Simulation summary

r2SCAN, from the optical spectrum run on Sc₂ZrN₃ in C2/m, monoclinic finished: plasma energy of the free electrons = 5.64 eV
r2SCAN, from the optical spectrum run on A15 Ti₃Ir in Pm-3n, cubic finished: plasma energy of the free electrons = 3.28 eV
r2SCAN+rVV10, from the optical spectrum run on Sr₃MgIn in Cmcm, orthorhombic finished: plasma energy of the free electrons = 2.44 eV
r2SCAN+rVV10, from the optical spectrum run on Sr2Au3As in Fmmm finished: plasma energy of the free electrons = 3.17 eV
r2SCAN, from the optical spectrum run on Fe₃Ir₅ in Cmmm, orthorhombic finished: plasma energy of the free electrons = 3.25 eV
r2SCAN, from the optical spectrum run on SmAu2Si2 in I4/mmm finished: plasma energy of the free electrons = 5.15 eV
r2SCAN, from the optical spectrum run on Mg2ZrIn4 in I4/mmm finished: plasma energy of the free electrons = 4.98 eV
r2SCAN+rVV10, from the optical spectrum run on In3Se2 in R-3m finished: plasma energy of the free electrons = 3.78 eV
r2SCAN+rVV10, from the optical spectrum run on Sc3Tc in P63/mmc finished: plasma energy of the free electrons = 3.22 eV
r2SCAN, from the optical spectrum run on Th₄Ge₃S in I4/mmm, tetragonal finished: plasma energy of the free electrons = 3.46 eV
r2SCAN, from the optical spectrum run on CaCu5-type YFe₅ finished: plasma energy of the free electrons = 4.28 eV
r2SCAN, from the optical spectrum run on Sc3NiSi3 in C2/m finished: plasma energy of the free electrons = 2.47 eV
r2SCAN, from the optical spectrum run on γ-Nb₄N₃ in I4/mmm, tetragonal finished: plasma energy of the free electrons = 5.50 eV
r2SCAN+rVV10, from the optical spectrum run on Hg₈Bi in P-1, triclinic finished: plasma energy of the free electrons = 6.10 eV
r2SCAN+rVV10, from the optical spectrum run on HgSb₂ in I4₁22, tetragonal finished: plasma energy of the free electrons = 1.50 eV
r2SCAN, from the optical spectrum run on GeAs₃S₆ in R3, rhombohedral finished: plasma energy of the free electrons = 1.70 eV
r2SCAN, from the optical spectrum run on strontium digallide in P6/mmm, hexagonal finished: plasma energy of the free electrons = 3.90 eV
r2SCAN, from the optical spectrum run on Zr₂Se in Pnnm, orthorhombic finished: plasma energy of the free electrons = 2.17 eV
r2SCAN, from the optical spectrum run on PuVSi₃ in P6₃/mmc, hexagonal finished: plasma energy of the free electrons = 1.18 eV
r2SCAN, from the optical spectrum run on Sc₂FeSi₂ in C2/m, monoclinic finished: plasma energy of the free electrons = 1.22 eV
r2SCAN+rVV10, from the optical spectrum run on Sn₂Te₃ in R-3m, rhombohedral finished: plasma energy of the free electrons = 3.83 eV
r2SCAN, from the optical spectrum run on MnFeCo₆ in Amm2, orthorhombic finished: plasma energy of the free electrons = 6.66 eV
r2SCAN, from the optical spectrum run on Y4SnTe3 in Cmmm, wavelength: 300, thickness: 10 finished: plasma energy of the free electrons = 4.44 eV
r2SCAN, from the optical spectrum run on Nb3W2Mo4 in P-3m1 finished: plasma energy of the free electrons = 6.92 eV
r2SCAN, from the optical spectrum run on Sc₂AsTe in R-3m, rhombohedral finished: plasma energy of the free electrons = 3.74 eV
r2SCAN, from the optical spectrum run on Bi₅Se₈ in F-43m, cubic finished: plasma energy of the free electrons = 0.71 eV
r2SCAN, from the optical spectrum run on La₂N in R-3m, rhombohedral, wavelength: 633, thickness: 10 finished: plasma energy of the free electrons = 3.66 eV
r2SCAN+D4, from the optical spectrum run on HfAg3 in P4/nmm finished: plasma energy of the free electrons = 5.11 eV
r2SCAN+rVV10, from the optical spectrum run on Ir₇Pt in R-3m, rhombohedral finished: plasma energy of the free electrons = 8.59 eV
r2SCAN+rVV10, from the optical spectrum run on Hf₂NbIn in P4/mmm, tetragonal finished: plasma energy of the free electrons = 4.61 eV
r2SCAN, from the optical spectrum run on Sc11Ga10 in I4/mmm finished: plasma energy of the free electrons = 1.66 eV
r2SCAN, from the optical spectrum run on Y3Zr2N4 in P-3m1 finished: plasma energy of the free electrons = 3.14 eV